With r2SCAN+rVV10, we obtain for Tl3BiS3 [P21/m] an occupation n_3p per S atom of 4.6 and a sulfur 3p band centre (filled states only, valence band top at zero) of -2.40 eV.

Calculations on BaAlSn3 [I4mm] with r2SCAN yield an occupation n_5p per Sn atom of 2.8 and a centroid of the occupied Sn 5p PDOS (E_F = 0) of -2.93 eV.

Calculations on NbMnCoPt [Pmmm] with r2SCAN yield an occupation n_5d per Pt atom of 8.9 and a centroid of the occupied Pt 5d PDOS (E_F = 0) of -4.34 eV.

Calculations on Ni2Fe3Nb(PO4)6 [R3] with r2SCAN+U yield an occupation n_3d per Ni atom of 8.2, a nickel 3d band centre (filled states only, valence band top at zero) of -2.88 eV, an occupation n_3d per Fe atom of 5.6, an iron 3d band centre (filled states only, valence band top at zero) of -5.54 eV, an occupation n_4d per Nb atom of 2.5 and a niobium 4d band centre (filled states only, valence band top at zero) of -4.98 eV.

With r2SCAN+rVV10, we obtain for C14H12O8SZn [P2/c] an occupation n_3d per Zn atom of 10, a zinc 3d band centre (filled states only, valence band top at zero) of -4.08 eV, an occupation n_1s per H atom of 0.6, a hydrogen 1s band centre (filled states only, valence band top at zero) of -5.57 eV, an occupation n_2p per C atom of 2.7 and a carbon 2p band centre (filled states only, valence band top at zero) of -4.18 eV.

Calculations on Ta3S4 [P63/m] with r2SCAN yield an occupation n_5d per Ta atom of 4.1, a centroid of the occupied Ta 5d PDOS (E_F = 0) of -3.35 eV, an occupation n_3p per S atom of 4.4 and a centroid of the occupied S 3p PDOS (E_F = 0) of -4.84 eV.

With r2SCAN, we obtain for LaCe2Pd4Ge2Si2 [Immm] an occupation n_4p per Ge atom of 2.9, a centroid of the occupied Ge 4p PDOS (E_F = 0) of -2.36 eV, an occupation n_3p per Si atom of 2.8 and a centroid of the occupied Si 3p PDOS (E_F = 0) of -3.28 eV.

With r2SCAN+rVV10, we obtain for C28H40Cl4N2Nb [P1] an occupation n_2p per N atom of 3.5, a nitrogen 2p band centre (filled states only, valence band top at zero) of -5.56 eV, an occupation n_1s per H atom of 0.7, a hydrogen 1s band centre (filled states only, valence band top at zero) of -5.06 eV, an occupation n_4d per Nb atom of 3.0 and a niobium 4d band centre (filled states only, valence band top at zero) of -4.12 eV.